## stack of 6 MoS2 monolayers in AbA CaC AbA BcB CaC AbA order, sites lettered from the bottom, anions in capitals
rev-vdW-DF2 with spin-orbit coupling results
remark: not checked against measurements
projected weight of the lowest-energy conduction band state on layer 5 from the bottom: 3 %
projected weight of the lowest-energy conduction band state on layer 6 from the bottom: 0.00 %

## amorphous Ga-Zn oxide (Ga:Zn = 5:1), Ga atom (neighbours O at 1.83, 1.83, 1.87 and 1.90 Å; nearest metal Ga at 2.89 Å; 3.46 Å from the defect) at interstitial H (charge +1; as a hydroxyl; nearest metals Ga at 2.3 Å, Ga at 2.4 Å, Ga at 2.6 Å, Zn at 2.6 Å and Ga at 3.1 Å)
LAK on r²SCAN geometries results
remark: such values missed their lab check; a learned potential made the glass
quadrupole interaction constant C_Q of the ⁷¹Ga nucleus: 24.0 MHz
quadrupole asymmetry parameter η: 0.53

## adsorbate-free Pt(111) surface, ordered monolayer of the alkyne C12H5F17 (R-C≡CH → RCC* + ½ H2, R = 1H,1H,2H,2H-perfluorodecyl), 3.75 molecules per nm², 1 per cell
BEEF-vdW on rev-vdW-DF2 geometries results
remark: this kind of calculation missed its lab check; such changes were mostly too negative
WF shift vs. uncoated substrate: -0.29 eV

## HfN (Fm-3m), interstitial P, P takes a site of N and pushes that atom out, under 1 bar of P2, if no compound forms
RPBE on rescaled r²SCAN geometries results
remark: not checked against measurements; the small cell strains the interstitial, raising its energy
log10 of the phosphorus solubility (atoms per host atom) at 100 °C: -75.5
log10 of the phosphorus solubility (atoms per host atom) at 400 °C: -43.9
log10 of the phosphorus solubility (atoms per host atom) at 800 °C: -29.2

## gaseous Sn(nBu)Cl3, name: butyltrichlorotin
G0W0@ωB97X-D3(BJ)//ωB97X-D3(BJ) results
remark: not checked against measurements
binding energy of occupied level 14, counted from the highest, with levels of like energy grouped: 19.9 eV
binding energy of occupied level 15, counted from the highest, with levels of like energy grouped: 21.3 eV
binding energy of occupied level 16, counted from the highest, with levels of like energy grouped: 23.9 eV
binding energy of occupied level 17, counted from the highest, with levels of like energy grouped: 24.7 eV
binding energy of occupied level 18, counted from the highest, with levels of like energy grouped: 25.6 eV
binding energy of occupied level 19, counted from the highest, with levels of like energy grouped: 25.7 eV

## hydroxylated wurtzite ZnO(0001), with 5.6 bridging OH per nm², reaction O-InMe(dmp)* + H2O → O-In(OH)(dmp)* + CH4 (co-reactant's ligand exchange; following O-H* + InMe2(dmp) → O-InMe(dmp)* + CH4; the grafted In is bonded to one O and one OH of the surface; dmp = 3-dimethylaminopropyl), 1.08 nm² cell
r²SCAN+rVV10 results
remark: other bonds change too; the polar slab has an unscreened field; the reference surface relaxed to a lower form
r(In-O), bond formed, in the product geometry: 2.10 Å
r(H-O), bond formed, in the product geometry: 0.97 Å

## 4H-SiC, nearest-neighbor V_C–N_C pair, on the hexagonal site of C and the quasi-cubic site of C, net spin 0 μB at charge +1 and 1 μB at charge 0, in a metastable form at charge +1
HSE results
remark: such barriers missed their lab check, and real ones can be far lower
Marcus electron-capture barrier, q = +1: 0.34 eV
classical barrier to hole trapping by the defect in charge state 0, from configuration-coordinate curves: 0.90 eV
Marcus barrier for valence-band hole capture by the 0 charge state: 0.54 eV

## Zn2SnO4 (P4122) with Cl at 1.5×10²¹ cm⁻³ on 3.12% of O sites, periodic array of neutral dopants, site beside 3 Zn and 1 Sn, at the undoped r2SCAN lattice, site symmetry 1, no spin-orbit coupling
TASK on r²SCAN geometries results
remark: not checked against measurements
energy shift of the top of the valence band on doping, with the cores of the host atoms lined up: -0.063 eV
Bloch character retained by the valence band edge: 94 %
percentage contribution of chlorine to the valence band maximum (VBM): 0.5 %
host-core-aligned shift of the conduction band minimum (CBM) with doping: -0.070 eV
spectral weight P_Km(k) of the conduction band edge state: 98 %
chlorine character of the conduction band edge: 1.6 %

## In substituting for P near the interface between Al2O3 and In-terminated InP(001), 4.7 Å into the InP from interface 2, the lower cation-terminated (001) face of InP against Al2O3, at a site bonded to 4 In, Fermi level at the VBM of InP, against tetragonal In and black P
HISS results
remark: one site in one model; includes a wider rearrangement of the stack; not converged with the cell's size; a hybrid's energy for a metal is a doubtful reference; not checked against measurements
defect formation energy in charge state +4: 0.64 eV
defect formation energy in charge state +3: 0.99 eV

## c-BN, point defect Mn_B, charge +2, spin 1, about Td symmetry, nucleus: B with 4 N at 1.56 to 1.57 Å, 3.63 Å from the atom with the most spin, mean of 6 alike
HSE results
remark: in a test radical the isotropic part was over 25% off the all-electron value
smallest-magnitude principal value of the ¹¹B hyperfine tensor: -0.34 MHz
middle ¹¹B hyperfine tensor eigenvalue (ordered by magnitude): -0.38 MHz
largest-magnitude principal value of the ¹¹B hyperfine tensor: 1.52 MHz
core contribution to A_iso(¹¹B): -0.01 MHz

## cubic diamond (C), nearest-neighbor N_C–Ge_C pair, charge 0, spin 1/2, about Cs symmetry, nucleus: C with 4 C at 1.54 to 1.55 Å, 2.52 Å from the atom with the most spin, mean of 2 alike
PBEsol on HSE06 geometries results
isotropic HFCC for ¹³C: 11.2 MHz
¹³C anisotropic hyperfine parameter b (A∥ = a + 2b): 1.10 MHz
site spin magnetisation (Voronoi-cell integration): 0.009 electrons

## orthorhombic SrBi2Ta2O9 (No. 36), point defect Ir_Ta
HSE results
E_ZPL (hole capture, initial charge -1): 1.99 eV
relaxation energy E_rel (hole capture, initial charge -1): 0.89 eV
average phonon energy ⟨ħω⟩ for hole trapping at a defect of charge -1: 71 meV
classical hole capture barrier (q = -1): 0.34 eV
PL peak position for radiative hole capture by the -1 charge state: 1.09 eV
300 K emission peak width (FWHM) for capture of a VBM hole by the -1 charge state: 0.63 eV

## InGaZnO4 (amorphous), O atom (bonded to 3 In and 1 Zn; 3.30 Å from the defect) at an O vacancy holding one H (charge -1; as H on metal; the missing O was bonded to 2 In and 1 Zn; nearest metals In at 1.8 Å, In at 1.9 Å, Zn at 2.2 Å, Ga at 2.8 Å and Ga at 3.0 Å)
r²SCAN results
remark: such values missed their lab check; a learned potential made the glass; the structure isn't a minimum in HSE06; it may ionize in a larger cell; metals trap two of the electrons, and in HSE06 such forms are almost never as stable as charge +1
¹⁷O quadrupolar coupling constant C_Q: 2.10 MHz
quadrupole asymmetry parameter η: 0.85

## HfSiO4 (I41/amd), Al on Si's site next to F on O's site, charge -1, spin 1/2, about Cs symmetry, nucleus: Si with 4 O at 1.60 to 1.63 Å, 3.6 Å from the atom with the most spin
r²SCAN on HSE06 geometries results
remark: this charge is never the stable one; the isotropic part lacks core polarization
²⁹Si Fermi contact term: -1.80 MHz
anisotropic part b of the silicon-29 hyperfine interaction (where A∥ = a + 2b): -1.27 MHz

## substitutional In on an Hf site near the amorphous HfO2/amorphous In3GaZn2O8 interface, 2.1 Å into the amorphous HfO2 from interface 2, at a site bonded to 7 O, Fermi level at the VBM of amorphous In3GaZn2O8, against tetragonal In and hcp Hf
HSE results
remark: one site in one model; a hybrid's energy for a metal is a doubtful reference; not checked against measurements
defect formation energy in charge state +1: 6.45 eV
defect formation energy in charge state 0: 8.15 eV
defect formation energy in charge state -1: 8.89 eV

## β-Si3N4(0001) with 6.0 NH2/nm² and 6.0 NH/nm², band of the C-C stretch of C bonded to three C and Ru (mixed with the antisymmetric deformation of CH3 bonded to C; one mode per cell) at the reacting site after the step Ru(dmbd)(CO)3 → Ru(dmbd)(CO)2* + CO (dmbd = 2,3-dimethylbutadiene), 1.5 nm² cell
GGA-PBEsol results
remark: the product may have lower forms
average bond length for the stretching mode: 1.423 Å

## amorphous multicomponent oxide with In, Ga and Zn cations in a mole ratio of 5:1:6, O atom (bonded to 1 In and 3 Zn at 1.99 to 2.38 Å), defect-free, quenched sample 7
LAK on r²SCAN geometries results
remark: such values missed their lab check; a learned potential made the glass; the sign means little, as η is near 1
¹⁷O quadrupolar coupling constant C_Q: -3.30 MHz

## C_Si near the nitrided SiO2/4H-SiC(11-20) interface, 3.7 Å into the 4H-SiC from interface 1, at a site bonded to 4 C
HSE results
remark: one site in one model; this method missed its lab check
C-13 Fermi contact hyperfine constant A_iso of the most spin-polarized atom, charge state -1: 127.5 MHz

## bare molybdenum (110) substrate, band of the symmetric Mo-C stretch of CH3 bonded to three Mo (one mode per cell) at the reacting site after the step OMe* → O* + CH3* (earlier: OMe is adsorbed alone), 1.1 nm² cell
r²SCAN+rVV10 results
remark: not checked against measurements; the product may have lower forms
surface-normal component of the infrared intensity per cell: 0.4 km/mol

## reaction Ni(CH2CHCH2)(Cp)* → Ni(CH2CHCH)(Cp)* + H* on Al/Ni-terminated NiAl(110) precovered with 22.4 Ni per nm², 0.94 nm² cell
rev-vdW-DF2 results
remark: this method missed its lab check on clean surfaces' barriers; the surface itself rearranges; the program warned about an electronic state; an adsorbate's ring lies on the surface, and has nearly left its metal; an adsorbed state may be short-lived; the layer rearranges into a higher form than its reference, and a lower one may exist; only an estimate, as no saddle converged
barrier height from the adsorbed reactant to the transition state: 0.55 eV

## fully H-covered Si(111) (one terminal H per top Si), S atom (bonded to 2 Si of the surface) of adsorbed atomic S, coverage 0.87 per nm²
PBEsol ΔSCF on r²SCAN+rVV10 geometries results
remark: its lab check passed, but had no case like this; at best metastable, as a reacted form is lower; a bond of the surface opens
S 2p3/2 BE (vs. E_vac of the adsorbate-free surface, one-point calibration to experiment): 166.34 eV

## α-cristobalite SiO2(101) with 4.9 NH2 per nm², etch step (*O)3SiF + HF(g) → (*O)2SiF2 + *OH (HF breaking the Si-O back bond, with a neighbouring group of the surface as the proton's relay), 1.63 nm² cell
transition-state theory on HSE06-D3(BJ)//r²SCAN+rVV10 with a ωB97M-V cluster correction results
remark: r2SCAN+rVV10 missed its lab check on barriers; the surface is metastable, as it has a lower form
log10 of the forward rate per vacant site (s⁻¹) from the gas at a reactant partial pressure of 1 Torr and 25 °C: -8.2
log10 of the forward rate per vacant site (s⁻¹) from the gas at a reactant partial pressure of 1 Torr and 250 °C: -3.8
log10 of the forward rate per vacant site (s⁻¹) from the gas at a reactant partial pressure of 1 Torr and 600 °C: -1.4
log10 of the rate constant in s⁻¹ for passage from the adsorbed state through the TS at 25 °C: -8.1
log10 of the rate constant in s⁻¹ for passage from the adsorbed state through the TS at 250 °C: 0.6
log10 of the rate constant in s⁻¹ for passage from the adsorbed state through the TS at 600 °C: 5.3

## 4-atom Zn cluster on the bare TiN(100) surface, lowest flat-lying form
r²SCAN+rVV10 results
shortest Zn-Zn distance in the cluster: 2.49 Å
distance to the nearest surface N atom: 2.11 Å
total Bader charge of the cluster: -0.03 e
μ_spin(cluster), Hirshfeld: 0.0 μB
E_adh (vs. isolated cluster at its as-adsorbed geometry, positive if bound): 3.94 eV

## monoclinic HfO2 (No. 14), nearest-neighbor Sn_Hf–S_O pair, charge +1, spin 1/2, on the O site with 3 Hf at a mean 2.08 Å, about C1 symmetry, nucleus: Hf with 6 O at 2.03 to 2.23 Å and 1 S at 2.82 Å, 2.82 Å from the atom with the most spin
PBEsol on HSE06 geometries results
remark: this charge is never the stable one
site spin magnetisation (Voronoi-cell integration): 0.033 electrons